Calculated properties

With CCSD(T)//ωB97X-D3(BJ), we obtain for the gas-phase dissociative ionization e⁻ + P(vinyl)3 → P(vinyl)2⁺ + C2H3 + 2 e⁻ (remark: not checked against measurements) a thermochemical threshold at 0 K of 10.64 eV. With ωB97M-V//ωB97X-D3(BJ), we obtain for the gas-phase dissociation SnOCl⁻ → SnCl⁻ + O (remark: not checked against measurements) a dissociation energy D_0 of 5.23 eV. Calculations on a (103) slab of vanadium trialuminide (VAl$_{3}$) (I4/mmm) (outer planes as cut: Al/Al/V/Al at depths of 0.0/0.6/1.1/1.7 Å, axes: 3.8 × 3.8 × 8.3 Å) with optB88-vdW//rev-vdW-DF2 (remark: not checked against measurements) yield a WF of 4.5 eV. Calculations on a surface Ru atom (bonded to 9 Ru, and to 2 C of the adsorbate; 0.1 Å above the adsorbate-free surface's top heavy atom; one of 2 alike) beside intact adsorbed C2H2 on pristine Ru(0001) (0.99 nm⁻² coverage) with r2SCAN ΔSCF on r2SCAN+rVV10 geometries yield a Ru 3d5/2 BE (vs. E$_{F}$, one-point calibration to experiment) of 279.85 eV, a Ru 3d5/2 binding energy shift relative to the substrate peak of -0.14 eV, an initial-state contribution to the Ru 3d5/2 core-level shift relative to the substrate peak of -0.11 eV and a final-state (screening) contribution to the Ru 3d5/2 binding energy shift from the substrate line of -0.03 eV.